Calculated properties

r2SCAN meta-GGA predicts that an In atom (bonded to 5 O; 3.90 Å from the defect) at an O vacancy (charge 0; the missing O was bonded to 1 Ga and 2 Zn; nearest metals Zn at 1.4 Å, Zn at 1.6 Å, Ga at 1.6 Å, Zn at 3.5 Å and Ga at 3.6 Å) in amorphous InGaZnO4 of low density (5.24 g/cm³) (remark: not checked against measurements; a learned potential made the glass; with the core hole its sign may differ) has an initial-state In 1s core-level binding energy shift relative to the In average in the defect-free film of 0.00 eV and an initial-state In 1s core-level binding energy shift relative to the same atom in the defect-free structure of -0.04 eV.